Computed values

the gas-phase reaction GaMe2(NHEt) → GaMe2 + NHEt was studied in PBE0-D3(BJ) (remark: not checked against measurements), where its bond dissociation enthalpy (BDE) at 298 K equals 346.4 kJ mol⁻¹ and its ΔS<sub>rxn</sub> at 298 K and 1 bar equals 174 J/(mol K).

the gas-phase reaction WOF4 → WF4 + O was studied in ωB97M(2)//PBE0-D3(BJ) (remark: not checked against measurements), where its bond dissociation enthalpy (BDE) at 298 K equals 695.9 kJ mol⁻¹.

Within CCSD(T)//PBE0-D3(BJ), the gas-phase reaction CuCl(NMe3) → CuCl + NMe3 is found to have a bond dissociation enthalpy (BDE) at 298 K of 212.7 kJ mol⁻¹.

the gas-phase reaction FeCpH(CO)2 → FeCpH(CO) + CO was studied in PBE0-D3(BJ) (remark: this method missed its lab check), where its bond dissociation enthalpy (BDE) at 298 K equals 170.9 kJ mol⁻¹ and its ΔS<sub>rxn</sub> at 298 K and 1 bar equals 183 J/(mol K).

the gas-phase reaction IrCp(CO)2 → IrCp(CO) + CO was studied in CCSD(T)//PBE0-D3(BJ) (remark: not checked against measurements; a ground state's spin is unsure), where its bond dissociation enthalpy (BDE) at 298 K equals 283.9 kJ mol⁻¹.

Within CCSD(T)//PBE0-D3(BJ), the gas-phase reaction Pt(C2H4)(CO)3 → Pt(C2H4)(CO)2 + CO (remark: not checked against measurements) is found to have a bond dissociation enthalpy (BDE) at 298 K of 2.0 kJ mol⁻¹.

Within CCSD(T)//PBE0-D3(BJ), the gas-phase reaction Ag(OMe) → Ag + OMe (remark: not checked against measurements) is found to have a bond dissociation enthalpy (BDE) at 298 K of 176.0 kJ mol⁻¹.

Within PBE0-D3(BJ), the gas-phase reaction Zr(NiPr2)(OMe)3 → Zr(OMe)3 + NiPr2 (remark: not checked against measurements) is found to have a bond dissociation enthalpy (BDE) at 298 K of 340.8 kJ mol⁻¹ and a ΔS<sub>rxn</sub> at 298 K and 1 bar of 193 J/(mol K).